DFT results

Q: What does r²SCAN give for the (210) twin boundary in MnP-type NiSi?
A: The shortest nickel-nickel distance is 2.53 Å, the min. Ni-Si interatomic distance, d_min is 2.25 Å and the shortest silicon-silicon distance is 2.56 Å.

Task: estimate the r²SCAN result for the Σ9 (221)[1-10] symmetric tilt grain boundary in fluorite NiSi2.
Answer: shortest nickel-nickel distance 3.22 Å, min. Ni-Si interatomic distance, d_min 2.21 Å and shortest silicon-silicon distance 2.32 Å